First-principles data

Q: What does BEEF-vdW give for Y4AsP2Se (P2/m, #10)?
A: The density of states N(E) averaged over approximately EF ± 0.2 eV is 0.227 states/eV per atom.